First-principles data

[r²SCAN] (10-10) Mn6Si2B surface in P-62m: workfunction = 4.14 eV
[r²SCAN] (11-22) AlGaLa surface in P-6m2: workfunction = 3.59 eV
[r²SCAN] MnCo3Ga4 in P4/mmm, (103) surface: workfunction = 4.49 eV
[r²SCAN] (10-11) Pd12La2Si7 surface in P-3: workfunction = 3.79 eV